Computed values

Compound	Symmetry	System	Method	Remark	Result
Li5ZrP3	C2/c	-	GGA-PBE	doubtful	harmonic average of the effective mass of holes over crystal directions 0.581 m0
Sc2InGaO6	P-6m2, hexagonal	-	GGA-PBEsol	-	harmonic average of the effective mass of holes over crystal directions 1.183 m0
ZnSiN2	P3m1, trigonal	-	vdW-DF-cx	-	harmonic average of the effective mass of holes over crystal directions 0.613 m0; isotropic shear modulus μ (Hill approximation) 92.24 GPa; Young's modulus E in the Hill approximation 235.4 GPa; C11 312.4 GPa; C12 120.2 GPa
Zn2SSe	P3m1, trigonal	-4.5% isotropic strain within the (0001) plane	GGA-PBE	-	harmonic average of the effective mass of holes over crystal directions 0.319 m0; strain energy 39.64 meV per atom; avg. in-plane stress (+ = tension) -6.655 GPa
K2CuSb	Cmcm	-2% biaxial strain in the (001) plane	GGA-PBEsol	-	harmonic average of the effective mass of holes over crystal directions 1.258 m0
HfZrS4	P-3m1, trigonal	[1-100] axis strained uniaxially by -1.5%	PBE+D3(BJ)	-	harmonic average of the effective mass of holes over crystal directions 0.612 m0; strain energy 2.300 meV per atom; axial stress under uniaxial loading (tensile positive) -2.128 GPa
LiCrAsBr	P3m1	-	revPBE	-	harmonic average of the effective mass of holes over crystal directions 1.032 m0; largest local spin magnetic moment μ_spin 2.982 μ_B
TiSiO4	F-43m, cubic	under 5 GPa pressure	r2SCAN meta-GGA	doubtful	harmonic average of the effective mass of holes over crystal directions 1.632 m0
β-Si3N4	-	+2% isotropic strain within the (11-20) plane	GGA-PBEsol	-	harmonic average of the effective mass of holes over crystal directions 0.992 m0; avg. in-plane stress (+ = tension) 8.970 GPa
MoSSe	Cm	-3.6% biaxial strain in the (100) plane, other dimensions held	PBE+D3(BJ)	-	harmonic average of the effective mass of holes over crystal directions 1.055 m0; strain energy 41.97 meV per atom; avg. in-plane stress (+ = tension) -10.64 GPa
LuNbO4	I4_1/amd, tetragonal	-	GGA-PBEsol	-	harmonic average of the effective mass of holes over crystal directions 1.371 m0; isotropic shear modulus μ (Hill approximation) 34.39 GPa; Young's modulus E in the Hill approximation 95.76 GPa; C11 252.0 GPa; C12 91.39 GPa
rhombohedral LaAlO3	R-3c, rhombohedral	+2% isotropic strain within the (11-20) plane	GGA-PBEsol	-	harmonic average of the effective mass of holes over crystal directions 1.337 m0; strain energy 9.382 meV per atom; avg. in-plane stress (+ = tension) 7.335 GPa
Ga2ScAlN4	R3m, rhombohedral	-	GGA-PBEsol	-	harmonic average of the effective mass of holes over crystal directions 0.680 m0
SrCO3	Pnma, orthorhombic	-	PBEsol+D3	-	harmonic average of the effective mass of holes over crystal directions 2.463 m0
BiSbI6	R3, rhombohedral	-	vdW-DF-cx	doubtful	harmonic average of the effective mass of holes over crystal directions 1.521 m0
Pb2HfTiO6	Pmm2	-	GGA-PBE	doubtful	harmonic average of the effective mass of holes over crystal directions 0.524 m0
Sn2Ge3SiN8	Pm, monoclinic	-	GLLB-SC	doubtful	harmonic average of the effective mass of holes over crystal directions 1.893 m0
Cd3ZnSe4	Pm, monoclinic	under uniaxial strain of +2.4% in the [100] direction, other dimensions fixed	r2SCAN meta-GGA	-	harmonic average of the effective mass of holes over crystal directions 0.284 m0; strain energy 3.967 meV per atom; axial stress under uniaxial loading (tensile positive) 2.143 GPa
Y3Sc2Al2N7	R3m, rhombohedral	-	r2SCAN meta-GGA	-	harmonic average of the effective mass of holes over crystal directions 0.462 m0
MgCdZn2O4	Amm2, orthorhombic	-1.2% isotropic strain within the (001) plane	MS2	-	harmonic average of the effective mass of holes over crystal directions 0.509 m0
AgTaO3	R-3c, rhombohedral	-	DFT-LDA	-	harmonic average of the effective mass of holes over crystal directions 1.713 m0
Hf3TiO8	Cmmm, orthorhombic	-	r2SCAN meta-GGA	doubtful	harmonic average of the effective mass of holes over crystal directions 0.691 m0
YB3O6	Ibam	+2.4% biaxial strain in the (100) plane	r2SCAN meta-GGA	-	harmonic average of the effective mass of holes over crystal directions 2.109 m0; strain energy 13.71 meV per atom; avg. in-plane stress (+ = tension) 8.910 GPa
SnGeSe2	-	sheet, +4% biaxial strain in its plane	revTPSS	-	harmonic average of the effective mass of holes over crystal directions 0.306 m0